First-principles data

r2SCAN gives interstitial H in non-crystalline InGaZnO$_4$ (Fermi energy at E$_C$, chemical potential set by ½H$_2$) (remark: a learned potential made the glass; the activation energy is too high, to judge by measurements) a standard deviation over samples of the lowest formation energy plus long-range migration barrier (charge +1) of 0.09 eV.